First-principles data

CuBiOCl2 (space group Cmcm); MACE-MPA-0+D3(BJ) (machine-learned potential) (remark: without LO-TO splitting); top zone-centre optical mode 388 cm⁻¹
IrPt2Ni2Si4 (space group P3m1); MACE-MPA-0 (machine-learned potential) (remark: without LO-TO splitting); top zone-centre optical mode 378 cm⁻¹
SrPbTi2O6 (space group P4/mmm); PET-MAD-S 1.6 (machine-learned potential) (remark: without LO-TO splitting); top zone-centre optical mode 706 cm⁻¹
Sn2PtS4Se2, isolated sheet; PET-MAD-S 1.6 (machine-learned potential) (remark: without LO-TO splitting); top zone-centre optical mode 317 cm⁻¹